tetragonal Ca5Sn2Ge2Te3 in P4/mmm | r²SCAN | minimum plasma frequency over all directions: 0.54 eV | ω_p (maximum over directions): 3.53 eV | a-axis plasma frequency: 3.53 eV | plasma frequency along the b axis: 3.53 eV | ω_p (E ∥ c): 0.54 eV | v_F (rms): 5.57 10⁵ m/s
hexagonal Ti2GaN in P63/mmc | PBEsol | minimum plasma frequency over all directions: 3.62 eV | ω_p (maximum over directions): 3.68 eV | a-axis plasma frequency: 3.62 eV | plasma frequency along the b axis: 3.62 eV | ω_p (E ∥ c): 3.68 eV | v_F (rms): 3.96 10⁵ m/s
rhombohedral MgTa7O12 in R3 | PBEsol | minimum plasma frequency over all directions: 0.52 eV | ω_p (maximum over directions): 0.99 eV | a-axis plasma frequency: 0.99 eV | plasma frequency along the b axis: 0.99 eV | ω_p (E ∥ c): 0.52 eV | v_F (rms): 0.85 10⁵ m/s
PaTcGe in Pnma | PBEsol | minimum plasma frequency over all directions: 1.41 eV | ω_p (maximum over directions): 2.52 eV | v_F (rms): 1.78 10⁵ m/s | ρ_0λ: 25.8 10⁻¹⁶ Ω m² | ρλ along the best axis: 16.5 10⁻¹⁶ Ω m² | resistivity × electron MFP, worst axis: 42.6 10⁻¹⁶ Ω m²